DFT results

Calculations on an O vacancy binding two H atoms in a-InGaZnO4 (average over sites) with DD-PBE0 + transition-state theory with r²SCAN prefactors (remark: a learned potential made the glass; not checked against measurements; a larger cell would probably lower r2SCAN's barrier at some sites) yield a log10 of the lowest-barrier hop's rate per second (charge 0, from two H on metals to H2, at 100 °C) of -4.4, a log10 of the lowest-barrier hop's rate per second (charge 0, from two H on metals to H2, at 250 °C) of 0.7 and a log10 of the lowest-barrier hop's rate per second (charge 0, from two H on metals to H2, at 400 °C) of 3.5.